Simulation summary

LDA predicts that wurtzite AlAs [P63mc] (remark: doubtful: it includes the strain energy of another functional's geometry) has an energy difference ΔE with respect to the zincblende phase of 5.01 meV atom⁻¹.

GFN1-xTB (tight binding) gives rock-salt GaP [Fm-3m] an energy difference ΔE with respect to the zincblende phase of 353.1 meV atom⁻¹.

PBEsol predicts that 6H-SiC (P63mc configuration 2 prior to optimization) has an energy difference ΔE with respect to the zincblende phase of -0.99 meV atom⁻¹.